According to DFT-PBEsol, Al1 B1 Ga1 P3 (Imm2) (remark: doubtful: it relaxed to a cell whose proportions differ from the given one's by over 8%) has an atomic volume of 17 A^3/atom.